Crystal; Case; Theory; Remark; a_iso(²⁷Al) [MHz]; ²⁷Al dipolar hyperfine coupling b (A∥ = a_iso + 2b) [MHz]
sapphire (aluminum oxide); Mn_Al center, charge -1, spin 5/2, about C3 symmetry, nucleus: Al with 6 O at 1.90 to 1.93 Å, 2.76 Å from the atom with the most spin; DD-PBE0 on HSE06 geometries; the isotropic part lacks core polarization; -0.69; 0.87
wurtzite aluminum nitride; (Mg_Al–Mg_Al) defect complex, charge +1, spin 3/2, about C1 symmetry, nucleus: Al with 4 N at 1.87 to 1.90 Å, 3.75 Å from the atom with the most spin; DFT-HSE06; the isotropic part lacks core polarization; -9.73; 0.41